Crystal & Symmetry & System & measured & Functional & Remark & Electron affinity [eV] \\
\hline
Al₂AsSb(112̄0) slab & R3m, rhombohedral & film 6.3 angstroms in thickness & - & PBE & - & 4.94 \\
InTaO₄ & - & slab cut parallel to the (001) plane, thickness ≈ 8 Å & - & HSE06@PBE & - & 3.53 \\
NaAuO2 & C2/m & (100) surface, 11.9 Å film & - & PBE0@PBE & - & 3.87 \\
CdSe & - & slab cut parallel to the (101̄0) plane, roughly 11 Å in thickness, outermost Se sites occupied by S & - & HSE03 & - & 4.12 \\
W₂MoS₄Se₂ & Cm, monoclinic & freestanding sheet, 2-layer slab & - & rev-vdW-DF2 & doubtful & 4.15 \\
MgCdZn₂S₄(112̄0) slab & P3m1, trigonal & film 3.9 angstroms in thickness & - & revPBE & - & 3.06 \\
Na4H3F & P4/mmm & (110) surface, 9.5 Å film & - & PBEsol & - & 0.86 \\
chalcopyrite MgSiAs₂(110) slab & - & film 4.2 angstroms in thickness & - & PBEsol+D3(BJ) & - & 4.26 \\
Ga₂SeS & P3̄m1, trigonal & freestanding sheet, 1-layer-thick film & - & PBEsol+D3(BJ) & doubtful & 3.85 \\
GaN(112̄0) slab & R3̄m, rhombohedral & film 9.4 angstroms in thickness & GaN (wurtzite, P63mc): electron affinity = 4.2 eV & PBEsol & - & 3.83 \\
Tl₂SnCl₆(111) slab & Fm3̄m, cubic & film 17.8 angstroms in thickness & - & LDA & - & 5.47 \\
SnGeO₄(010) slab & P2₁/c, monoclinic & film 7.0 angstroms in thickness & - & PBE & - & 6.35 \\
Zn6SeTe5 & C2 & (100) surface, 6.4 Å film & - & PBEsol & - & 3.79 \\
SnSSe & P63mc & sheet, 1 layer & - & MS2 & doubtful & 5.24 \\
Ga3Al2P5 & R3m & (11-20) surface, 3.9 Å film & - & revPBE & - & 3.44 \\
InTe & P6₃/mmc, hexagonal & freestanding sheet, 1-layer-thick film & - & PBE+D3 & - & 3.96 \\
In5GaN6 & P31m & (10-10) surface, 10.4 Å film & - & PBEsol & - & 4.89 \\
Ga₃Al₂As₂Sb₃(112̄0) slab & R3m, rhombohedral & film 6.4 angstroms in thickness & - & PBE & - & 4.68 \\
ZnSiN₂(112̄0) slab & P3m1, trigonal & film 9.2 angstroms in thickness & - & PBE0@PBE & - & 3.37 \\
GaAlAs₂(010) slab & Pmc2₁, orthorhombic & film 20.8 angstroms in thickness & - & PBEsol & - & 3.98 \\
SnSe2 & - & sheet & - & LDA & - & 5.44 \\
monoclinic LaNbO₄(010) slab & - & film 5.7 angstroms in thickness & - & PBEsol & - & 2.61 \\
PbFCl-type CaHBr & - & freestanding sheet, 1-layer-thick film & - & r2SCAN+D3(BJ) & - & 2.42 \\
SnSi₂(101) slab & I4₁/amd, tetragonal & 4.0 Å thick hydrogen-passivated film & - & PBEsol & - & 3.55 \\
tetragonal LaVO₄(100) slab & I4₁/amd, tetragonal & film 11.3 angstroms in thickness & - & HSE06 & - & 3.68 \\
SrZnNF(100) slab & P4/nmm, tetragonal & film 5.5 angstroms in thickness & - & PBEsol & - & 2.80 \\
GeSi₂N₄(010) slab & P2₁/m, monoclinic & film 4.4 angstroms in thickness & - & rev-vdW-DF2 & - & 5.43 \\
rutile-type SiO₂(100) slab & - & film 6.3 angstroms in thickness & SiO2 (amorphous): electron affinity = 0.9 eV (300 K, approximate) & LAK & - & 3.82 \\
LaAsTe(010) slab & Pnma, orthorhombic & film 4.1 angstroms in thickness & - & r²SCAN & - & 4.65 \\
LiCuClBr(112̄0) slab & P3m1, trigonal & film 11.6 angstroms in thickness & - & PBEsol & - & 3.13 \\
Al₃SbAs₂(112̄0) slab & P3m1, trigonal & film 6.3 angstroms in thickness & - & HSE06@PBE & - & 4.75 \\
Sn₂SSe & Pmc2₁, orthorhombic & freestanding sheet, 2-layer slab & - & HSE06@PBE & doubtful & 3.34 \\